Computed values

Ag₆SnBi (Pmm2); DFT (r2SCAN); DOS(EF) (with SOC): 0.22 per eV per atom
Cr2Pd6Pt (Fmmm); DFT (r2SCAN); DOS(EF) (with SOC): 1.08 per eV per atom